Computed values

Within PBEsol (partly with r2SCAN force constants) + T-matrix and Boltzmann transport, Gd on the Al site in alpha-aluminium oxide (R-3c) (neutral charge state, defect density 1×10²⁰ cm⁻³) (remark: the same calculation in r2SCAN missed its lab check) is found to have an average phonon-defect scattering rate at 2 THz due to force-constant changes only of 0.87 ns⁻¹, an average phonon-defect scattering rate at 3 THz due to force-constant changes only of 5.4 ns⁻¹, an average phonon-defect scattering rate at 4 THz due to force-constant changes only of 26 ns⁻¹, an average phonon-defect scattering rate at 6 THz due to force-constant changes only of 180 ns⁻¹, an average phonon-defect scattering rate at 8 THz due to force-constant changes only of 160 ns⁻¹ and an average phonon-defect scattering rate at 12 THz due to force-constant changes only of 160 ns⁻¹.

Mg on Zn's site in wurtzite ZnO (P63mc) (neutral, 1e20 defects/cm³) was studied in PBEsol (partly with r2SCAN force constants) + T-matrix and Boltzmann transport (remark: the same calculation in r2SCAN missed its lab check), where its average phonon-defect scattering rate at 1.5 THz due to force-constant changes only equals 0.058 ns⁻¹, its average phonon-defect scattering rate at 2 THz due to force-constant changes only equals 0.21 ns⁻¹, its average phonon-defect scattering rate at 3 THz due to force-constant changes only equals 3.6 ns⁻¹ and its average phonon-defect scattering rate at 4 THz due to force-constant changes only equals 9.1 ns⁻¹.

Cr on Ga's site in β-Ga2O3 (C2/m) (octahedral Ga site, neutral, 3 unpaired electrons, 1e20 defects/cm³) was studied in r2SCAN + T-matrix and Boltzmann transport (remark: this method missed its lab check; leaves out scattering by the defect's spin or reorientation), where its average phonon-defect scattering rate at 1.5 THz due to force-constant changes only equals 0.13 ns⁻¹, its average phonon-defect scattering rate at 2 THz due to force-constant changes only equals 0.48 ns⁻¹, its average phonon-defect scattering rate at 3 THz due to force-constant changes only equals 2.0 ns⁻¹, its average phonon-defect scattering rate at 4 THz due to force-constant changes only equals 12 ns⁻¹ and its average phonon-defect scattering rate at 6 THz due to force-constant changes only equals 17 ns⁻¹.

Within HSE06 (partly with r2SCAN force constants) + T-matrix and Boltzmann transport, Mg on the In site in zinc blende indium(III) arsenide (F-43m) (defect charge -1, concentration 1e20 cm⁻³, carrier-phonon scattering not included) (remark: the same calculation in r2SCAN missed its lab check on dopants that give free carriers; the defect's scattering is probably a little low; the change in the bonds probably reaches beyond the atoms calculated) is found to have an average phonon-defect scattering rate at 0.5 THz due to force-constant changes only of 0.027 ns⁻¹, an average phonon-defect scattering rate at 1 THz due to force-constant changes only of 0.83 ns⁻¹, an average phonon-defect scattering rate at 1.5 THz due to force-constant changes only of 11 ns⁻¹ and an average phonon-defect scattering rate at 2 THz due to force-constant changes only of 11 ns⁻¹.

A substitutional Se impurity in cubic diamond (carbon) (neutral charge state, defect density 1×10²⁰ cm⁻³) was studied in HSE06 (partly with r2SCAN force constants) + T-matrix and Boltzmann transport (remark: the same calculation in r2SCAN missed its lab check; from a small supercell, whose images affect the defect strongly; rough, as an atom is too loosely held to be harmonic; rough, as it relaxed to another structure than r2SCAN's; that move may be an artifact of one k-point; rough, as its distortion may be an artifact of one k-point), where its average phonon-defect scattering rate at 4 THz due to force-constant changes only equals 49 ns⁻¹, its average phonon-defect scattering rate at 6 THz due to force-constant changes only equals 43 ns⁻¹, its average phonon-defect scattering rate at 8 THz due to force-constant changes only equals 88 ns⁻¹, its average phonon-defect scattering rate at 12 THz due to force-constant changes only equals 130 ns⁻¹, its average phonon-defect scattering rate at 16 THz due to force-constant changes only equals 120 ns⁻¹ and its average phonon-defect scattering rate at 24 THz due to force-constant changes only equals 130 ns⁻¹.

Ir on Al's site in wurtzite AlN (P63mc) (charge +2, no free-carrier scattering, 1e20 defects/cm³) was studied in PBEsol (partly with r2SCAN force constants) + T-matrix and Boltzmann transport (remark: the same calculation in r2SCAN missed its lab check on dopants that give free carriers; the defect's scattering is probably a little low; from a small supercell, whose images affect the defect strongly), where its average phonon-defect scattering rate at 2 THz due to force-constant changes only equals 0.83 ns⁻¹, its average phonon-defect scattering rate at 3 THz due to force-constant changes only equals 6.6 ns⁻¹, its average phonon-defect scattering rate at 4 THz due to force-constant changes only equals 55 ns⁻¹, its average phonon-defect scattering rate at 6 THz due to force-constant changes only equals 84 ns⁻¹, its average phonon-defect scattering rate at 8 THz due to force-constant changes only equals 95 ns⁻¹ and its average phonon-defect scattering rate at 12 THz due to force-constant changes only equals 110 ns⁻¹.

Within PBEsol (partly with r2SCAN force constants) + T-matrix and Boltzmann transport, Y on the Mg site in B1 magnesia (defect charge +1, concentration 1e20 cm⁻³, carrier-phonon scattering not included) (remark: the same calculation in r2SCAN missed its lab check on dopants that give free carriers; the defect's scattering is probably a little low) is found to have an average phonon-defect scattering rate at 2 THz due to force-constant changes only of 0.067 ns⁻¹, an average phonon-defect scattering rate at 3 THz due to force-constant changes only of 0.56 ns⁻¹, an average phonon-defect scattering rate at 4 THz due to force-constant changes only of 2.4 ns⁻¹, an average phonon-defect scattering rate at 6 THz due to force-constant changes only of 16 ns⁻¹, an average phonon-defect scattering rate at 8 THz due to force-constant changes only of 84 ns⁻¹ and an average phonon-defect scattering rate at 12 THz due to force-constant changes only of 190 ns⁻¹.

Within PBEsol (partly with r2SCAN force constants) + T-matrix and Boltzmann transport, Ta on the C site in 4H-carborundum (4H structure, tantalum relaxes away from the quasi-cubic carbon site, net charge +1, 1 × 10^20 defects/cm^3, ignoring scattering by free carriers) (remark: the same calculation in r2SCAN missed its lab check on dopants that give free carriers; the defect's scattering is probably a little low; from a small supercell, whose images affect the defect strongly) is found to have an average phonon-defect scattering rate at 2 THz due to force-constant changes only of 0.52 ns⁻¹, an average phonon-defect scattering rate at 3 THz due to force-constant changes only of 3.0 ns⁻¹, an average phonon-defect scattering rate at 4 THz due to force-constant changes only of 12 ns⁻¹, an average phonon-defect scattering rate at 6 THz due to force-constant changes only of 240 ns⁻¹, an average phonon-defect scattering rate at 8 THz due to force-constant changes only of 190 ns⁻¹ and an average phonon-defect scattering rate at 12 THz due to force-constant changes only of 150 ns⁻¹.

Within r2SCAN + T-matrix and Boltzmann transport, Ge on the P site in zinc blende indium(III) phosphide (F-43m) (defect charge -1, concentration 1e20 cm⁻³, carrier-phonon scattering not included) (remark: this method missed its lab check on dopants that give free carriers; the defect's scattering is probably a little low) is found to have an average phonon-defect scattering rate at 0.5 THz due to force-constant changes only of 0.0062 ns⁻¹, an average phonon-defect scattering rate at 1 THz due to force-constant changes only of 0.16 ns⁻¹, an average phonon-defect scattering rate at 1.5 THz due to force-constant changes only of 3.5 ns⁻¹, an average phonon-defect scattering rate at 2 THz due to force-constant changes only of 30 ns⁻¹ and an average phonon-defect scattering rate at 3 THz due to force-constant changes only of 23 ns⁻¹.

Within r2SCAN + T-matrix and Boltzmann transport, vanadium on the Zn site in rhombohedral IGZO (ZnInGaO4) (R3m) (ordered model, q = +3, n_def = 1×10²⁰ cm⁻³, without phonon-carrier scattering) (remark: this method missed its lab check on dopants that give free carriers; the defect's scattering is probably a little low; the real, disordered material conducts heat much less well) is found to have an average phonon-defect scattering rate at 0.5 THz due to force-constant changes only of 0.13 ns⁻¹, an average phonon-defect scattering rate at 1 THz due to force-constant changes only of 2.4 ns⁻¹, an average phonon-defect scattering rate at 1.5 THz due to force-constant changes only of 20 ns⁻¹, an average phonon-defect scattering rate at 2 THz due to force-constant changes only of 200 ns⁻¹, an average phonon-defect scattering rate at 3 THz due to force-constant changes only of 85 ns⁻¹ and an average phonon-defect scattering rate at 4 THz due to force-constant changes only of 120 ns⁻¹.

Within r2SCAN + T-matrix and Boltzmann transport, the Li interstitial in diamond cubic elemental silicon (Fd-3m) (defect charge +1, concentration 1e20 cm⁻³, carrier-phonon scattering not included) (remark: this method missed its lab check on dopants that give free carriers) is found to have an average phonon-defect scattering rate at 1 THz due to force-constant changes only of 0.0059 ns⁻¹, an average phonon-defect scattering rate at 1.5 THz due to force-constant changes only of 0.034 ns⁻¹, an average phonon-defect scattering rate at 2 THz due to force-constant changes only of 0.12 ns⁻¹, an average phonon-defect scattering rate at 3 THz due to force-constant changes only of 1.2 ns⁻¹, an average phonon-defect scattering rate at 4 THz due to force-constant changes only of 14 ns⁻¹ and an average phonon-defect scattering rate at 6 THz due to force-constant changes only of 43 ns⁻¹.

Within PBEsol (partly with r2SCAN force constants) + T-matrix and Boltzmann transport, Ge on the Ga site in zinc blende gallium(III) antimonide (defect charge +1, concentration 1e20 cm⁻³, carrier-phonon scattering not included) (remark: the same calculation in r2SCAN missed its lab check on dopants that give free carriers; the defect's scattering is probably a little low; the change in the bonds probably reaches beyond the atoms calculated; the host's gap nearly or wholly closes in this functional) is found to have an average phonon-defect scattering rate at 0.5 THz due to force-constant changes only of 0.0031 ns⁻¹, an average phonon-defect scattering rate at 1 THz due to force-constant changes only of 0.088 ns⁻¹, an average phonon-defect scattering rate at 1.5 THz due to force-constant changes only of 7.1 ns⁻¹, an average phonon-defect scattering rate at 2 THz due to force-constant changes only of 4.9 ns⁻¹ and an average phonon-defect scattering rate at 3 THz due to force-constant changes only of 0.68 ns⁻¹.

Within HSE06 (partly with r2SCAN force constants) + T-matrix and Boltzmann transport, a substitutional Zr impurity in diamond-cubic germanium (neutral charge state, relaxed off-site Zr, defect density 1e20 cm^-3) (remark: the same calculation in r2SCAN missed its lab check; from a small supercell, whose images affect the defect strongly) is found to have an average phonon-defect scattering rate at 0.5 THz due to force-constant changes only of 0.13 ns⁻¹, an average phonon-defect scattering rate at 1 THz due to force-constant changes only of 2.8 ns⁻¹, an average phonon-defect scattering rate at 1.5 THz due to force-constant changes only of 33 ns⁻¹, an average phonon-defect scattering rate at 2 THz due to force-constant changes only of 130 ns⁻¹, an average phonon-defect scattering rate at 3 THz due to force-constant changes only of 72 ns⁻¹ and an average phonon-defect scattering rate at 4 THz due to force-constant changes only of 40 ns⁻¹.

H on the As site in cubic boron monoarsenide (1E20 defects/cm3, defect charge -1 e, 1 unpaired e⁻, H relaxed away from the ideal site, free-carrier scattering not included) was studied in r2SCAN + T-matrix and Boltzmann transport (remark: this method missed its lab check on dopants that give free carriers; leaves out scattering by the defect's spin or reorientation), where its average phonon-defect scattering rate at 1.5 THz due to force-constant changes only equals 1.5 ns⁻¹, its average phonon-defect scattering rate at 2 THz due to force-constant changes only equals 32 ns⁻¹, its average phonon-defect scattering rate at 3 THz due to force-constant changes only equals 37 ns⁻¹, its average phonon-defect scattering rate at 4 THz due to force-constant changes only equals 110 ns⁻¹, its average phonon-defect scattering rate at 6 THz due to force-constant changes only equals 77 ns⁻¹ and its average phonon-defect scattering rate at 8 THz due to force-constant changes only equals 77 ns⁻¹.

B on the As site in cubic aluminium arsenide (defect charge -2, concentration 1e20 cm⁻³, carrier-phonon scattering not included) was studied in r2SCAN + T-matrix and Boltzmann transport (remark: this method missed its lab check on dopants that give free carriers; the defect's scattering is probably a little low), where its average phonon-defect scattering rate at 0.5 THz due to force-constant changes only equals 0.0035 ns⁻¹, its average phonon-defect scattering rate at 1 THz due to force-constant changes only equals 0.072 ns⁻¹, its average phonon-defect scattering rate at 1.5 THz due to force-constant changes only equals 0.38 ns⁻¹, its average phonon-defect scattering rate at 2 THz due to force-constant changes only equals 1.3 ns⁻¹, its average phonon-defect scattering rate at 3 THz due to force-constant changes only equals 21 ns⁻¹ and its average phonon-defect scattering rate at 4 THz due to force-constant changes only equals 21 ns⁻¹.

The Ni interstitial in wurtzite gallium(III) nitride (P63mc) (defect conc. 1E20/cm3, q = +2, 2 unpaired e⁻, excl. free-carrier scattering) was studied in HSE06 (partly with r2SCAN force constants) + T-matrix and Boltzmann transport (remark: the same calculation in r2SCAN missed its lab check on dopants that give free carriers; the defect's scattering is probably a little low; leaves out scattering by the defect's spin or reorientation), where its average phonon-defect scattering rate at 1 THz due to force-constant changes only equals 0.026 ns⁻¹, its average phonon-defect scattering rate at 1.5 THz due to force-constant changes only equals 0.16 ns⁻¹, its average phonon-defect scattering rate at 2 THz due to force-constant changes only equals 0.66 ns⁻¹, its average phonon-defect scattering rate at 3 THz due to force-constant changes only equals 8.3 ns⁻¹, its average phonon-defect scattering rate at 4 THz due to force-constant changes only equals 110 ns⁻¹ and its average phonon-defect scattering rate at 6 THz due to force-constant changes only equals 100 ns⁻¹.

Within HSE06 (partly with r2SCAN force constants) + T-matrix and Boltzmann transport, Ca on the Si site in beta-trisilicon tetranitride (defect charge -2, concentration 1e20 cm⁻³, carrier-phonon scattering not included) (remark: the same calculation in r2SCAN missed its lab check on dopants that give free carriers; the defect's scattering is probably a little low; this method makes the pure crystal's conductivity far too high) is found to have an average phonon-defect scattering rate at 2 THz due to force-constant changes only of 7.4 ns⁻¹, an average phonon-defect scattering rate at 3 THz due to force-constant changes only of 160 ns⁻¹, an average phonon-defect scattering rate at 4 THz due to force-constant changes only of 210 ns⁻¹, an average phonon-defect scattering rate at 6 THz due to force-constant changes only of 280 ns⁻¹, an average phonon-defect scattering rate at 8 THz due to force-constant changes only of 210 ns⁻¹ and an average phonon-defect scattering rate at 12 THz due to force-constant changes only of 160 ns⁻¹.

Sn on the Al site in zinc blende aluminium phosphide (defect charge +1, concentration 1e20 cm⁻³, carrier-phonon scattering not included) was studied in PBEsol (partly with r2SCAN force constants) + T-matrix and Boltzmann transport (remark: the same calculation in r2SCAN missed its lab check on dopants that give free carriers; the defect's scattering is probably a little low), where its average phonon-defect scattering rate at 1 THz due to force-constant changes only equals 0.010 ns⁻¹, its average phonon-defect scattering rate at 1.5 THz due to force-constant changes only equals 0.078 ns⁻¹, its average phonon-defect scattering rate at 2 THz due to force-constant changes only equals 0.31 ns⁻¹, its average phonon-defect scattering rate at 3 THz due to force-constant changes only equals 3.5 ns⁻¹, its average phonon-defect scattering rate at 4 THz due to force-constant changes only equals 18 ns⁻¹ and its average phonon-defect scattering rate at 6 THz due to force-constant changes only equals 4.7 ns⁻¹.

Zn on the In site in bixbyite indium sesquioxide (Ia-3) (1 × 10²⁰ cm⁻³ defects in the -1 charge state on C2 indium sites, excluding phonon scattering by free carriers) was studied in HSE06 (partly with r2SCAN force constants) + T-matrix and Boltzmann transport (remark: the same calculation in r2SCAN missed its lab check on dopants that give free carriers; the defect's scattering is probably a little low), where its average phonon-defect scattering rate at 0.5 THz due to force-constant changes only equals 0.013 ns⁻¹, its average phonon-defect scattering rate at 1 THz due to force-constant changes only equals 0.21 ns⁻¹, its average phonon-defect scattering rate at 1.5 THz due to force-constant changes only equals 1.2 ns⁻¹, its average phonon-defect scattering rate at 2 THz due to force-constant changes only equals 4.7 ns⁻¹, its average phonon-defect scattering rate at 3 THz due to force-constant changes only equals 44 ns⁻¹ and its average phonon-defect scattering rate at 4 THz due to force-constant changes only equals 56 ns⁻¹.

Hf on the Ga site in zinc blende gallium(III) arsenide (F-43m) (defect charge +1, concentration 1e20 cm⁻³, carrier-phonon scattering not included) was studied in HSE06 (partly with r2SCAN force constants) + T-matrix and Boltzmann transport (remark: the same calculation in r2SCAN missed its lab check on dopants that give free carriers; the defect's scattering is probably a little low; from a small supercell, whose images affect the defect strongly), where its average phonon-defect scattering rate at 0.5 THz due to force-constant changes only equals 0.062 ns⁻¹, its average phonon-defect scattering rate at 1 THz due to force-constant changes only equals 1.3 ns⁻¹, its average phonon-defect scattering rate at 1.5 THz due to force-constant changes only equals 11 ns⁻¹, its average phonon-defect scattering rate at 2 THz due to force-constant changes only equals 65 ns⁻¹, its average phonon-defect scattering rate at 3 THz due to force-constant changes only equals 36 ns⁻¹ and its average phonon-defect scattering rate at 4 THz due to force-constant changes only equals 4.4 ns⁻¹.

The Ni interstitial in zinc blende aluminium antimonide (neutral charge state, defect density 1×10²⁰ cm⁻³) was studied in PBEsol (partly with r2SCAN force constants) + T-matrix and Boltzmann transport (remark: the same calculation in r2SCAN missed its lab check), where its average phonon-defect scattering rate at 0.5 THz due to force-constant changes only equals 0.024 ns⁻¹, its average phonon-defect scattering rate at 1 THz due to force-constant changes only equals 0.82 ns⁻¹, its average phonon-defect scattering rate at 1.5 THz due to force-constant changes only equals 35 ns⁻¹, its average phonon-defect scattering rate at 2 THz due to force-constant changes only equals 55 ns⁻¹ and its average phonon-defect scattering rate at 3 THz due to force-constant changes only equals 21 ns⁻¹.

As on the Hf site in monoclinic hafnium dioxide (P21/c) (defect charge -1, concentration 1e20 cm⁻³, carrier-phonon scattering not included) was studied in HSE06 (partly with r2SCAN force constants) + T-matrix and Boltzmann transport (remark: the same calculation in r2SCAN missed its lab check on dopants that give free carriers; the defect's scattering is probably a little low; the host's anharmonic force constants fit less well than usual), where its average phonon-defect scattering rate at 1.5 THz due to force-constant changes only equals 1.5 ns⁻¹, its average phonon-defect scattering rate at 2 THz due to force-constant changes only equals 6.8 ns⁻¹, its average phonon-defect scattering rate at 3 THz due to force-constant changes only equals 49 ns⁻¹, its average phonon-defect scattering rate at 4 THz due to force-constant changes only equals 52 ns⁻¹, its average phonon-defect scattering rate at 6 THz due to force-constant changes only equals 55 ns⁻¹ and its average phonon-defect scattering rate at 8 THz due to force-constant changes only equals 73 ns⁻¹.

Within PBEsol (partly with r2SCAN force constants) + T-matrix and Boltzmann transport, Hf on the Sn site in rutile stannic oxide (neutral charge state, defect density 1×10²⁰ cm⁻³) (remark: the same calculation in r2SCAN missed its lab check) is found to have an average phonon-defect scattering rate at 1.5 THz due to force-constant changes only of 0.14 ns⁻¹, an average phonon-defect scattering rate at 2 THz due to force-constant changes only of 1.1 ns⁻¹, an average phonon-defect scattering rate at 3 THz due to force-constant changes only of 29 ns⁻¹, an average phonon-defect scattering rate at 4 THz due to force-constant changes only of 12 ns⁻¹, an average phonon-defect scattering rate at 6 THz due to force-constant changes only of 9.3 ns⁻¹ and an average phonon-defect scattering rate at 8 THz due to force-constant changes only of 25 ns⁻¹.

Within r2SCAN + T-matrix and Boltzmann transport, O on the P site in zinc blende gallium(III) phosphide (F-43m) (defect charge +1, concentration 1e20 cm⁻³, carrier-phonon scattering not included) (remark: this method missed its lab check on dopants that give free carriers; the defect's scattering is probably a little low) is found to have an average phonon-defect scattering rate at 0.5 THz due to force-constant changes only of 0.053 ns⁻¹, an average phonon-defect scattering rate at 1 THz due to force-constant changes only of 1.4 ns⁻¹, an average phonon-defect scattering rate at 1.5 THz due to force-constant changes only of 31 ns⁻¹, an average phonon-defect scattering rate at 2 THz due to force-constant changes only of 67 ns⁻¹ and an average phonon-defect scattering rate at 3 THz due to force-constant changes only of 35 ns⁻¹.